First-principles data

The reaction Si2H6(g) → SiH3* + SiH3* (dissociative adsorption; the two halves go to facing atoms of two dimer rows) at whichever two nearby dimer atoms give the lowest path (bare Si and bare Si) on clean Si(001)-(2×1) under −3.0% biaxial strain (2.22 nm² cell) was studied in r2SCAN+rVV10 (remark: a state with two lone dangling bonds may have a lower, spin-polarized form), where its zero-point energy correction to the reaction energy from the separated reactants to the product equals 0.06 eV.